| formula | space group | case | functional | remark | result |
|---|---|---|---|---|---|
| bare InP(110) | - | W atom (in F5W; bonded to 5 F, and to P of the surface) of the adsorbed product of the step WF6 → WF5* + F*, coverage 0.68 per nm² | PBEsol ΔSCF on r²SCAN+rVV10 geometries | not checked against measurements; the product may have lower forms; less sure, as electrons probably drifted into a level that the hole pulls down; less sure for a transition metal in a compound | W 4f7/2 CLS relative to W coordinated to 6 F in an isolated WF₆ molecule -5.35 eV |
| Si₀.₅Ge₀.₅(100) with OH bonded to each dimer's Si and H bonded to its Ge, alternating from side to side along the dimer row | - | loss peak (mostly the Ge-H stretch of GeH bonded to three Si) in the infrared difference spectrum (after less before, reacting groups only, field normal to the surface, 20 cm-1 line width) of the step O-H* + MoO2Cl2 → O-MoO2Cl* + HCl, 1.2 nm² cell | r²SCAN+rVV10 | not checked against measurements; one random arrangement of the alloy; the product may have lower forms | lost infrared intensity, normalised to one cell and quoted for a single line of matching height 63 km/mol |
| HBr on GaAs(110) with OH on all top Ga sites and H on all top As sites, one per site | - | coverage 0.74 per nm², intact | RPBE-D3//r²SCAN+rVV10 | not checked against measurements; the surface is metastable, as it has a lower form; at best metastable, as a reacted form is lower in r2SCAN+rVV10 | E_slab+ads − E_slab − E_ads,free -0.26 eV |
| Ta diffusion along the Σ9 (114)[1-10] symmetric tilt grain boundary in bcc Mo | - | - | RPBE | the same calculation in r2SCAN missed its lab check; may depend on the cell's width | diffusion barrier of the Ta interstitial or interstitialcy along [11̄0] 1.89 eV |
| monoclinic HfO2 | P21/c | Sn on Hf's site next to interstitial N, charge +2, spin 1/2, about C1 symmetry, nucleus: Hf with 7 O at 2.02 to 2.26 Å and 1 N at 2.94 Å, 2.94 Å from the atom with the most spin | PBEsol on HSE06 geometries | the isotropic part lacks core polarization | ¹⁷⁷Hf isotropic hyperfine parameter a_iso 28.8 MHz; axial part (A∥ − A_iso)/2 of the ¹⁷⁷Hf hyperfine tensor 1.80 MHz |
| boron nitride | No. 216 | nitrogen recoil atom, bonded to 4 B, 184-atom cell at 0 K, kicked along [0.32 -0.48 1], 26° from pointing at a bonded neighbour, on a line that passes 0.6 Å from the N atom 4.4 Å ahead, one trajectory after a recoil of 56.3 eV | r²SCAN molecular dynamics | - | elapsed time t at peak PE 33.1 fs; distance of the primary knock-on atom (PKA) from its initial position when the potential energy is highest 3.37 angstrom; closest approach between any two boron atoms in the cell 1.44 angstrom; B–N distance of closest approach in the simulation cell 0.95 angstrom; closest approach between any two nitrogen atoms in the cell 1.15 angstrom |
| a-HfSiO₄ | - | reaction Si-O + NH3 → Si-NH2 + H-O of one molecule with one Si-O bond, at one 1.62 Å bond picked as typical, with the attacked Si bonded to 4 O, and the leaving O to 2 Si at an angle of 133° to the bond | transition-state theory on r²SCAN+rVV10 | not checked against measurements; a learned potential made the glass; other bonds change too; the search is unsure in glasses with a metal; a higher saddle may lie on the way; the search may have missed a lower form; no tunnelling or back reaction | log10 per-bond rate (s⁻¹, equilibrated with 1 bar of gas, 400 °C) -1.0; log10 per-bond rate (s⁻¹, equilibrated with 1 bar of gas, 900 °C) 1.6 |
| gaseous V(NtBu)Br3 | - | name: tribromo(tert-butylimido)vanadium | r²SCAN-D4//ωB97X-D3(BJ) | not checked against measurements; the double hybrid and the other functionals disagree | vertical IP 9.18 eV; EA_v 2.02 eV; adiabatic electron affinity (EA_a) 2.57 eV; vertical detachment energy of the anion 2.90 eV |
| 4H-silicon carbide | No. 186 | substitutional O on the C site paired with substitutional N on the C site (O_C–N_C), on the hexagonal site of C and the quasi-cubic site of C, net spin 1 μB at charge 0 and 0 μB at charge -1, in a metastable form at charge -1 | HSE | one charge is never the lowest (negative U); such barriers missed their lab check, and real ones can be far lower | classical barrier to electron trapping by the defect in charge state 0, from configuration-coordinate curves 0.12 eV; Marcus barrier for electron capture in charge state 0 0.12 eV; ΔEb for h⁺ capture (Marcus), initial charge state -1 2.03 eV |
| Ga on Si's site near the interface of pseudomorphic Si0.75Ge0.25 on Si(001) | - | 2.0 Å into the Si from interface 1, at a site bonded to 4 Si, Fermi level at the VBM of Si0.75Ge0.25, against α-Ga and Si | HSE | one site in one model; a hybrid's energy for a metal is a doubtful reference; not checked against measurements | E_f (q = -1) 0.85 eV |
| H interstitial at the coincidence-lattice interface between C54 TiSi₂(001) and N-terminated TiN(111) | - | one solute atom per 1.38 nm², matched at 7:19 surface cells, rotated by 4.2°, TiN strained by -3.1% and -3.6%, with a the shortest axis and c the longest | r²SCAN | not checked against measurements; an idealized interface, with no sites tried inside the TiN; the fracture surfaces are metastable; the host has moments that may be an artifact; the conductor would break within itself first | free-surface segregation energy from an interstitial site in bulk TiSi₂ (negative if bound), solute on the TiN fracture surface -2.08 eV |
| baddeleyite (zirconium dioxide) | - | substitutional Y on the Zr site paired with substitutional Hf on the Zr site (Y_Zr–Hf_Zr), charge -1 | r²SCAN | - | O Bader charge (mean of 2 atoms, 3.0 Å from defect centre) -1.37 e; atoms-in-molecules (AIM) charge of one zirconium atom 3.1 Å from the defect's center 2.65 e; atoms-in-molecules (AIM) charge of one oxygen atom 3.3 Å from the defect's center -1.31 e; atoms-in-molecules (AIM) charge of one oxygen atom 3.9 Å from the defect's center -1.30 e; average Bader charge of 2 O atoms 4.0 Å from the defect center (lower-valued of 2 types at that distance) -1.37 e; net Bader charge of one oxygen atom located 4.0 Å from the center of the defect, for the higher-valued of 2 kinds of site there -1.31 e |
| Pt2Al3 | P-3m1 | free-standing 0.65 nm diameter [10-10] nanowire, 15 atoms per repeat, as Al9Pt6 | RPBE on rescaled r²SCAN geometries | this method missed its lab check on elements' work functions; partly reconstructed from the ideal cut | work function Φ 4.26 eV |
| NO/D0_23-ZrAl₃(110) (Al-terminated) | - | - | RPBE//rev-vdW-DF2 | the same calculation in rev-vdW-DF2 missed its lab check on binding energies; some starts fell apart, so it may be short-lived | G_ads (harmonic), 10 Pa, 200 °C -0.95 eV; G_ads (harmonic), 10 Pa, 300 °C -0.69 eV; G_ads (harmonic), 10 Pa, 400 °C -0.43 eV |
| amorphous In-Zn-O with In:Zn = 2:1 | - | In atom (bonded to 5 O; to 6 O without the defect; 2.04 Å from the defect) at an O vacancy (charge +2; the missing O was bonded to 3 In; nearest metals In at 2.0 Å, In at 2.0 Å, In at 2.2 Å, In at 3.4 Å and In at 3.4 Å) | LAK on r²SCAN geometries | such values missed their lab check, which had only other elements; a learned potential made the glass | ¹¹⁵In nuclear quadrupole coupling constant (C_Q) -115 MHz |
| amorphous SiO₂ with 4.1 × 10¹⁴ OH groups/cm² | - | reaction (O)2Si(OEt)2* + H2O → (O)2Si(OH)(OEt)* + EtOH (co-reactant's ligand exchange; following O-H* + Si(OEt)4 → O-Si(OEt)3* + EtOH and then O-H* + O-Si(OEt)3* → (O)2Si(OEt)2* + EtOH; the grafted Si is bonded to two O of the surface), 1.45 nm² cell | r²SCAN+rVV10 | not checked against measurements; one patch of a glass that a learned potential made | E_ads before reaction (negative = bound) -0.51 eV; reaction energy with reactants and products at infinite separation 0.27 eV; reaction energy at the best site found, after byproduct desorption and relative to the separated reactants 0.01 eV; net energy change for adsorption plus surface reaction, starting from separated reactants and excluding product desorption -0.45 eV; volatile by-product desorption energy 0.72 eV |
| one F atom on freestanding graphene with a 21.8° 5-7 tilt boundary | - | - | transition-state theory on r²SCAN+rVV10 | not checked against measurements; bonds of the sheet break open; the atom probably desorbs more easily than it passes; rough, by a factor of ten or more; no tunnelling | lg(k_cross/s⁻¹) for the barrier through the sheet (from the landing site, 25 °C) -75.6; decadic log of the Arrhenius prefactor (s⁻¹) for penetration from where it lands at 25 °C 12.0; lg(k_cross/s⁻¹) for the barrier through the sheet (from the landing site, 400 °C) -26.6; decadic log of the Arrhenius prefactor (s⁻¹) for penetration from where it lands at 400 °C 12.2 |
| cubic Sc2O3 | Ia-3 | F on O's site next to Mg on Sc's site, in its lowest form at each charge | DD-r²SCAN | the pair may not be bound; not checked against measurements | lowest principal value of the elastic dipole tensor for q = -2, EF = E_VBM (positive = expansive) 2.6 eV; intermediate principal value of the elastic dipole tensor (positive = expansive) for charge state -2, Fermi level at the VBM 5.9 eV; P_max(q = -2, EF = E_VBM), largest eigenvalue of the elastic dipole tensor (positive = expansion) 6.6 eV |
| bare MgO(100) surface | - | one impact of a neutral 25 eV H atom, incident along the normal, on a line that passes 1.09 Å from O at the top and 1.11 Å from Mg at the top, slab at 0 K, depths below the host's highest atom, negative above it | r²SCAN molecular dynamics | one trajectory, not a mean | distance between the projectile and the closest atom at time 0.1 fs 3.29 angstrom; distance between the projectile and the closest atom at time 1 fs 2.71 angstrom; distance between the projectile and the closest atom at time 1.9 fs 2.15 angstrom; distance between the projectile and the closest atom at time 2.9 fs 1.63 angstrom; distance between the projectile and the closest atom at time 3.8 fs 1.22 angstrom; distance between the projectile and the closest atom at time 4.8 fs 1.00 angstrom |
| wurtzite ZnO | P63mc | interstitial N, charge 0, spin 1/2, about Cs symmetry, nucleus: O with 4 Zn at 1.96 to 1.97 Å, 3.21 Å from the atom with the most spin, mean of 2 alike | r²SCAN on HSE06 geometries | - | Voronoi spin population of the atom 0.004 electrons |
| cleavage of CH₃C(CH₂)NCCH₃* into CH₃CNC(CH₂)CH₂* and H* on the Al/Cu-terminated (101) surface of θ-phase CuAl₂ | - | - | harmonic transition-state theory on rev-vdW-DF2 | this method missed its lab check on barriers | log10 of the forward rate constant in s⁻¹ at 200 °C 4.2; log10 of the forward rate constant in s⁻¹ at 300 °C 5.8; log10 of the forward rate constant in s⁻¹ at 400 °C 7.0; log10 of the site-normalized backward rate constant in s⁻¹ at unit coverages, 300 °C 5.8 |
| rhombohedral BTO | - | substitutional Ir on the Ba site (Ir_Ba) | r²SCAN | this charge state isn't settled | Bader charge of the Ir atom in charge state +7 2.18 e |
| one substitutional silver atom on the molybdenum sublattice 1.7 Å below the hexagonal MoSi₂(101̄1) surface terminated by silicon | - | Ag relaxes off the site | BEEF-vdW on rescaled rev-vdW-DF2 geometries | the same calculation in rev-vdW-DF2 missed its lab check on pure metals | reaction energy ΔE for host + Ag(s) → Ag-substituted host + Mo(s) 2.24 eV; energy of segregation from the corresponding site 4.6 Å deep to this site (negative if favorable) -1.41 eV |
| gaseous PtCl2(CO)2 | - | name: dicarbonyldichloroplatinum | G0W0@ωB97X-D3(BJ)//ωB97X-D3(BJ) | not checked against measurements | binding energy of the occupied level numbered 13 from the HOMO, degenerate sets counted once 21.0 eV; binding energy of the occupied level numbered 14 from the HOMO, degenerate sets counted once 24.2 eV; binding energy of the occupied level numbered 15 from the HOMO, degenerate sets counted once 37.0 eV |